First-principles data

Crystal; Space group; System; Method; Directionally averaged lattice thermal conductivity κ_L at 300 K [W m⁻¹ K⁻¹]; Lattice thermal conductivity perpendicular to the c axis at 300 K [W m⁻¹ K⁻¹]; Direction-averaged lattice contribution to the thermal conductivity at 300 K with every element isotopically pure [W m⁻¹ K⁻¹]
Zn3S2Te; I-4m2; -0.5% uniaxial strain along [001]; PET-OMat-S (machine-learned potential); 8.839; 10.06; 9.175